Simulation summary

When NaTi2W7Si18N36 (P-6m2) is calculated with DFT (r2SCAN), the formation energy from the elements is -1.1 eV per atom.
When orthorhombic CoGeO4 (Cmmm) is calculated with DFT (r2SCAN), the D_calc is 6.01 g/cc, the decomposition energy (negative if stable) is 55 meV per atom, the cohesive energy (E_coh) is 4.74 eV per atom and the density of states at the Fermi level is 0.08 per eV per atom.
We ran DFT (r2SCAN) on Fe2Co2Al7 (C2/m) and found that its mean atomic volume is 13 A^3/atom.
When trigonal Zr2NS2 (P-3m1) is calculated with DFT (r2SCAN), the formation energy from the elements is -1.8 eV per atom.